[r2SCAN + T-matrix and Boltzmann transport] 4H-SiC [P63mc], W on Si's site, 4H polytype, quasi-cubic (k) Si site, charge +2, no free-carrier scattering, 1e20 defects/cm³, averaged over directions (remark: this method missed its lab check on dopants that give free carriers; the defect's scattering is probably a little low): decrease in the lattice contribution to the thermal conductivity at 300 K = 71 %, excess thermal resistivity at 300 K = 5.6 m K/kW
[HSE06 (partly with r2SCAN force constants) + T-matrix and Boltzmann transport] wurtzite aluminium nitride, substitutional silver impurity at the aluminum site (Ag(Al)), charge -2, no free-carrier scattering, 1e20 defects/cm³, averaged over directions (remark: the same calculation in r2SCAN missed its lab check on dopants that give free carriers; the defect's scattering is probably a little low; from a small supercell, whose images affect the defect strongly): decrease in the lattice contribution to the thermal conductivity at 300 K = 65 %, excess thermal resistivity at 300 K = 5.5 m K/kW